First-principles data

GGA-PBE gives GaSc<sub>4</sub>Al<sub>2</sub>N<sub>7</sub> (I4mm) (+2.25% biaxial strain in the (110) plane) a relative change in the (110) interplanar spacing of -1.460 %.
PET-OMat-S (machine-learned potential) gives Ni4Cu5Sn3 (P3m1) a G<sub>VRH</sub> of 26.80 GPa, an isotropic Young's modulus in the Voigt–Reuss–Hill (VRH) scheme of 75.44 GPa, a second-order elastic constant C<sub>11</sub> of 213.2 GPa, a second-order elastic constant C<sub>12</sub> of 109.6 GPa, a second-order elastic constant C<sub>13</sub> of 85.55 GPa and a second-order elastic constant C<sub>33</sub> of 235.2 GPa.
r²SCAN predicts that LaScAl2O6 (P-3m1) (+0.5% biaxial strain in the (10-10) plane) has a hole eff. mass (directional harmonic avg.) of 1.731 m_e, a strain energy E<sub>s</sub> of 0.432 meV/atom and a mean in-plane stress (negative in compression) of 1.170 GPa.
GGA-PBEsol predicts that MgInAlO<sub>4</sub> (R3m) (at 3 GPa) has a hole eff. mass (directional harmonic avg.) of 2.474 m_e.